Calculated properties

Calculations on gaseous IrCl2Br (name: bromodichloroiridium) with PBE0-D3(BJ)//ωB97X-D3(BJ) (remark: not checked against measurements) yield a vertical ionization energy of 9.43 eV and an electron affinity (vertical) of 3.08 eV.
Calculations on gaseous BaMe (name: methylbarium) with PBE0-D3(BJ)//ωB97X-D3(BJ) (remark: not checked against measurements) yield a vertical ionization energy of 4.69 eV, an IE_ad of 4.66 eV, an electron affinity (vertical) of 0.71 eV, an adiabatic electron affinity EA_ad of 0.73 eV and a VDE of the anion of 0.73 eV.
Calculations on gaseous SbH2(SiH3) (name: dihydrido(silyl)antimony) with PBE0-D3(BJ)//ωB97X-D3(BJ) (remark: not checked against measurements) yield a vertical ionization energy of 9.22 eV and an IE_ad of 8.55 eV.
With B2GP-PLYP-D3(BJ)//ωB97X-D3(BJ), we obtain for gaseous Ru(Me-amd)2(CO) (name: carbonylbis(N,N'-dimethylacetamidinato)ruthenium) (remark: not checked against measurements) a vertical ionization energy of 6.45 eV, an IE_ad of 6.45 eV, an adiabatic electron affinity including structural rearrangement of the anion of 0.95 eV and a vertical detachment energy of the rearranged anion of 2.37 eV.